the elementary step Ir(cyclo[C(CHCH$_{3}$)CHCHCHCH])(COD)* → Ir(COD)* + cyclo[C(CHCH$_{3}$)CHCHCHCH]* over Ir(211) (cod: 1,5-cyclooctadiene) was studied in r²SCAN+rVV10//rev-vdW-DF2 (remark: this method puts whole depositions too far uphill; an adsorbate's ring lies on the surface, and has nearly left its metal), where its energy of reaction with all species adsorbed separately equals -1.21 eV.
The etch step (*Ge)2(*GeH)GeH + H(g) → (*Ge)(*GeH)GeH2 + *Ge• (H• breaking the Ge-Ge back bond) on Ge(100)(2×1)-H, one H atop each dimer atom (1.28 nm² supercell) was studied in r²SCAN+rVV10 (remark: not checked against measurements), where its E(product) − E(separated reactants) equals -1.03 eV.
the reaction SiH3SiH2* → SiH3* + SiH2* on Si-terminated Mo5Si3(110) was studied in optB88-vdW//rev-vdW-DF2 (remark: not checked against measurements), where its energy of reaction with all species adsorbed separately equals -0.79 eV.
Ta(CH$_{3}$O)$_{3}$(NH$_{2}$)* + CH$_{3}$OH* formation from Ta(CH$_{3}$OH)(CH$_{3}$O)$_{3}$(NH$_{2}$)* on the (10$\bar{1}$1) plane of ε-TaN with a terminating N layer was studied in r²SCAN+rVV10//rev-vdW-DF2 (remark: this method puts whole depositions too far uphill), where its energy of reaction with all species adsorbed separately equals -0.90 eV.
Within RPBE//rev-vdW-DF2, the decomposition of NH$_{3}$* to NH$_{2}$* + H* over Mo(321) in the presence of coadsorbed cyclopentadienyl (Cp) at 2.4 nm⁻² (supercell area of 1.67 nm²) (remark: not checked against measurements; the layer rearranges into a lower form than its reference; the layer has a lower arrangement that the search missed) is found to have an energy of reaction with all species adsorbed separately of -1.38 eV.
Within r²SCAN+rVV10//rev-vdW-DF2, scission of surface-bound CH$_{2}$C(N)NC into surface-bound CH$_{2}$CN and CN on the Al/Ru termination of RuAl(110) (remark: not checked against measurements; the slab's lower magnetic state isn't used) is found to have an energy of reaction with all species adsorbed separately of -0.19 eV.
the reaction Cu(hfac)2* + H* → Cu(hfac)* + Hhfac* on Cu(111) (Hhfac: hexafluoroacetylacetone (enol), hfac: hexafluoroacetylacetonate) was studied in r²SCAN+rVV10//rev-vdW-DF2 (remark: this method puts whole depositions too far uphill), where its energy of reaction with all species adsorbed separately equals 0.53 eV.
The etch step (*N)2(*NH)Ti(NH2) + HCl(g) → (*N)2(*NH)TiCl + NH3(g) (HCl replacing NH2; Ti in place of the reacting Si atom) on β-phase Si$_{3}$N$_{4}$ (0001) surface functionalized with NH$_{2}$ at 6.0 groups/nm² and NH at 6.0 groups/nm² (cell area 1.50 nm²) was studied in RPBE//r²SCAN+rVV10 (remark: not checked against measurements), where its energy of the separated products relative to the separated reactants equals -1.33 eV, its final-state energy relative to the separated reactants (products still adsorbed) equals -0.95 eV and its E$_{des}$ of the gaseous product equals -0.39 eV.
Within r²SCAN+rVV10//rev-vdW-DF2, CH$_{3}$CH$_{2}$I* → C$_{2}$H$_{5}$* + I* on acac-precovered Rh(111) (1.9 acac/nm²) (1.57 nm² cell, acac: acetylacetonate) (remark: not checked against measurements; the slab's lower magnetic state isn't used) is found to have an energy of reaction with all species adsorbed separately of -1.65 eV.
Within r²SCAN+rVV10//rev-vdW-DF2, the reaction Zr(CH3CH(CH2)CH3)Br3* + H* → ZrBr3* + CH3CH(CH3)CH3* on Al-terminated D023-ZrAl3(110) (remark: this method puts whole depositions too far uphill) is found to have an energy of reaction with all species adsorbed separately of 0.23 eV.
the elementary step cyclo[C(CH$_{2}$O)CHCHCHCH]* → cyclo[C(CHO)CHCHCHCH]* + H* on the Pt(111) surface was studied in rev-vdW-DF2 (remark: not checked against measurements), where its energy of reaction with all species adsorbed separately equals -0.48 eV.
Within r²SCAN+rVV10//rev-vdW-DF2, CHCHCHC* → CCHCHC* + H* on the Mo/Si-terminated (110) surface of tetragonal MoSi$_{2}$ (remark: not checked against measurements) is found to have an energy of reaction with all species adsorbed separately of -0.01 eV.
the reaction Al(N(CH3)2)2(CH3)* → Al(N(CH3)2)(CH3)* + N(CH3)2* on Al-terminated Al3Ti(110) precovered with 8.6 C per nm² (supercell area of 1.4 nm²) was studied in optB88-vdW//rev-vdW-DF2 (remark: this method puts whole depositions too far uphill; the surface itself rearranges; the layer rearranges into a lower form than its reference; the layer has a lower arrangement that the search missed; may include a further rebuilding of the surface), where its energy of reaction with all species adsorbed separately equals 0.07 eV.
Within RPBE//rev-vdW-DF2, the reaction Al(CH$_{3}$)$_{3}$* → Al(CH$_{3}$)$_{2}$* + CH$_{3}$* on Al-terminated θ-CuAl$_{2}$(001) precovered with 2.2 hfac per nm² (1.83 nm² cell, hfac: hexafluoroacetylacetonate) (remark: this method puts whole depositions too far uphill; the layer rearranges into a lower form than its reference; the surface itself rearranges; the layer has a lower arrangement that the search missed; the search may have missed a lower arrangement of the layer) is found to have an energy of reaction with all species adsorbed separately of 0.21 eV.
the loss of one H atom from adsorbed CHOH to the Si/Ti-terminated Ti$_{5}$Si$_{3}$(0001) surface, leaving HCO* and H* was studied in RPBE//rev-vdW-DF2 (remark: not checked against measurements; the program warned about an electronic state), where its energy of reaction with all species adsorbed separately equals -2.03 eV.
Within RPBE//rev-vdW-DF2, CH$_{3}$CH$_{2}$OH* → CH$_{2}$CH$_{2}$OH* + H* on Ru(0001) at a MeCp precoverage of 1.9 nm⁻² (supercell area of 1.59 nm²) (remark: not checked against measurements) is found to have an energy of reaction with all species adsorbed separately of 0.12 eV.
Within rev-vdW-DF2 on r²SCAN+rVV10 geometries, the reaction Al-N + H2S → Al-SH + H-N of one molecule with one Al-N bond in AlN with an amorphous structure (lowest obtained in a survey of bonds of the same type) (remark: the same calculation in r2SCAN+rVV10 missed its lab check on reaction energies; a learned potential made the glass; the search is unsure in glasses with a metal; the attacked bond doesn't fully break) is found to have an E(product) − E(empty glass) − E(free molecule) of 0.37 eV.
Within rev-vdW-DF2//r²SCAN+rVV10, the reaction SiCl3* → SiCl2* + Cl* (further dissociation; following Si2Cl6 → SiCl3* + SiCl3*; the grafted Si is bonded to one Si of the surface; SiCl3 = trichlorosilyl) on uncovered Si(100)-p(2×2) with buckled surface dimers (1.18 nm² supercell) (remark: not checked against measurements) is found to have an energy of the products relative to the reactants of -0.43 eV and a ΔE$_{rxn}$, product at the best site found of -0.82 eV.
the reaction AlClI3* → AlI3* + Cl* on Al-terminated NiAl(100) was studied in r²SCAN+rVV10//rev-vdW-DF2 (remark: this method puts whole depositions too far uphill; an adsorbate has partly split), where its energy of reaction with all species adsorbed separately equals 0.08 eV.
The reaction W-O + H2S → W-SH + H-O of one molecule with one W-O bond in WO$_{3}$ with an amorphous structure (arithmetic mean across 3 typical bonds) was studied in r²SCAN+rVV10 (remark: this method missed its lab check on reaction energies; a learned potential made the glass; its cells are open ones, with large voids; the search is unsure in glasses with a metal; at some sites the attacked bond doesn't fully break), where its E(product) − E(empty glass) − E(free molecule) equals -0.09 eV.
the reaction SiHCl3* → SiCl3* + H* on Si-terminated Mo3Si(110) precovered with 11.8 N per nm² (1.35 nm² cell) was studied in RPBE//rev-vdW-DF2 (remark: not checked against measurements; the surface itself rearranges; the layer rearranges into a lower form than its reference; the layer rearranges into a higher form than its reference, and a lower one may exist; the layer has a lower arrangement that the search missed; may include a further rebuilding of the surface), where its energy of reaction with all species adsorbed separately equals -1.41 eV.
The reaction SiH4(g) + H* → SiH3* + H2(g) (exchange with a surface group; the molecule's H atom bonds to the surface group's H atom, and the rest of the molecule stays on the surface) at a surface P atom on H-covered InP(001), 2×2 reconstructed (one hydrogen bonded to each dimer, in-plane cell area 1.39 nm²) was studied in RPBE//r²SCAN+rVV10 (remark: not checked against measurements), where its overall reaction energy, from separated reactants to separated products equals 0.08 eV, its reaction energy for the lowest-energy site found, between separated reactants and separated products equals -0.11 eV and its reaction energy excluding product desorption (separated reactants to adsorbed products) equals 0.08 eV.
SiH$_{2}$I$_{2}$* → SiHI$_{2}$* + H* on Co/Si-terminated CoSi(100) with 2.6 acac per nm² (1.56 nm² cell, acac: acetylacetonate) was studied in RPBE//rev-vdW-DF2 (remark: not checked against measurements; it may split as it lands), where its energy of reaction with all species adsorbed separately equals 0.02 eV.
The reaction O-H* + O-WF5* → (O)2WF4* + HF (later ligand exchange; following O-H* + WF6 → O-WF5* + HF; the grafted W is bonded to one O of the surface) on low-cristobalite SiO$_{2}$(101) with 4.9 single silanol groups per square nanometre (1.63 nm² supercell) was studied in HSE06-D3(BJ)//r²SCAN+rVV10 (remark: not checked against measurements), where its reaction energy ΔE$_{r}$ to the isolated products equals 0.66 eV, its reaction energy including product desorption, at the best site found equals 0.49 eV, its ΔE(ads. products), pre-desorption reaction energy equals 0.97 eV and its desorption energy of the volatile product equals -0.31 eV.